{"formula": "CdZn2S3", "sg": "Imm2", "case": "(100) surface, 7.7 Å film", "xc": "HSE06", "surface energy σ [J/m2]": 0.42}
{"formula": "Ti3Co", "sg": "Imm2", "case": "(100) surface, 7.1 Å film", "xc": "HSE06", "calculated bandgap energy [eV]": 0.00, "measured": "bulk Ti3Co (phase not stated): band gap = 0 eV (a metal, no gap)"}
{"formula": "tetragonal BaMgAg(100) surface", "sg": "P4/nmm", "case": "thickness t = 11.7 Å", "xc": "r2SCAN+SOC", "E_vac − E_F [eV]": 2.76}
{"formula": "monoclinic Sr3STeSe", "sg": "P2/m", "xc": "r²SCAN", "theoretical density [g/cm^3]": 4.330, "average nearest-neighbour interatomic distance [angstrom]": 3.139, "length of lattice vector a [angstrom]": 7.777, "unit-cell parameter b [angstrom]": 4.487, "length of lattice vector c [angstrom]": 11.02, "β (conventional cell) [degrees]": 90.01}
{"formula": "In3GaSe3S", "case": "Zn substituting for Ga in a sheet, 1 in 4", "xc": "HSE06", "remark": "doubtful", "EA [eV]": 5.42}
{"formula": "PdGa4Al", "sg": "I4/mcm", "xc": "HSE06", "density of states N(E) averaged over approximately E_F ± 0.4 eV [states/eV per atom]": 0.189}
{"formula": "Pt2BiTe3", "sg": "P-3m1", "case": "Sn substituting for Bi, 1 in 6", "xc": "PBEsol", "density of states N(E) averaged over approximately E_F ± 0.4 eV [states/eV per atom]": 0.417}
{"formula": "tetragonal CaScTaIr2(100) surface", "sg": "I-4m2", "case": "thickness t = 6.5 Å", "xc": "r2SCAN+rVV10", "surface energy σ [J/m2]": 1.88}
{"formula": "rhombohedral Hg2Zn3SeTe4(11-20) surface", "sg": "R3m", "case": "thickness t = 4.4 Å", "xc": "r²SCAN", "ionisation energy [eV]": 5.54}
{"formula": "monoclinic InGaAl8As4Sb6", "sg": "Pm", "xc": "PBEsol", "calculated bandgap energy [eV]": 0.00}
{"formula": "orthorhombic WCo5Pt6(010) surface", "sg": "Cmmm", "case": "thickness t = 5.7 Å", "xc": "r2SCAN+rVV10", "net magnetic moment μ [μB/atom]": 0.86}
{"formula": "triclinic BaVSn2F8(010) surface", "sg": "P-1", "case": "thickness t = 16.5 Å", "xc": "r2SCAN+D3(BJ)-ATM", "maximum atom-resolved spin moment [Bohr magnetons]": 2.405}